Simulation summary

Q: What does HSE06 on r²SCAN geometries give for an H atom (neighbours Ga at 1.62 Å (which has 4 O); nearest O at 2.50 and 2.51 Å) at interstitial H (charge -1; as H on metal; nearest metals Ga at 1.6 Å, Zn at 2.4 Å, Zn at 2.4 Å, Zn at 2.8 Å and In at 3.0 Å) in low-density a-InGaZnO<sub>4</sub> (ρ = 5.24 g/cm³) (remark: such values missed their lab check, which had only other elements; a learned potential made the glass; usually not the lowest form at this charge)?
A: The quadrupolar coupling C_Q(²H) is 0.061 MHz and the asymmetry parameter of the nuclear quadrupole interaction is 0.15.